CaZr0.5V0.5O3 (space group Pnma, No. 62), substitutionally disordered alloy | r2SCAN+U | average sphere-integrated spin moment magnitude per V atom: 0.77 Bohr magnetons